| Formula | Space group | System | Functional | Magnetic moment [μB per atom] |
|---|---|---|---|---|
| AlFeLa2O6 | P4/mmm | - | HSE06 | 0.50 |
| MnZr2S4 | Fd-3m | ferromagnetic (001) sheets with alternating magnetization | PBEsol | 0.00 |
| NiAgCo4 | P-6m2 | - | PBEsol | 1.22 |
| RuLiCs2C6N6 | Fm-3m | - | HSE12 | 0.06 |